Computed values

* the reaction CHCHC* → CHC* + CH* on Mo(321): optB88-vdW//rev-vdW-DF2 (remark: the same calculation in rev-vdW-DF2 missed its lab check) forward activation barrier from the adsorbed reactant 1.05 eV
* CCCHCHCCC(ads) → CCHCHCC(ads) + C2(ads) on Ru(0001): optB88-vdW//rev-vdW-DF2 (remark: the same calculation in rev-vdW-DF2 missed its lab check; the barrier may be too low, as DFT didn't follow the whole path) forward activation barrier from the adsorbed reactant 1.18 eV